gas-phase ion-pair formation e⁻ + InH2(NMe2) → InH(NMe2)⁺ + H⁻ + e⁻
functional: PBE0-D3(BJ)//ωB97X-D3(BJ)
remark: not checked against measurements
thermochemical threshold energy at 0 K: 8.82 eV

W(CO)₃(PH₃)⁻ + CO channel of dissociative attachment to W(CO)₄(PH₃) in the gas phase
functional: B2GP-PLYP-D3(BJ)//ωB97X-D3(BJ)
remark: not checked against measurements
thermochemical threshold energy at 0 K: 0.50 eV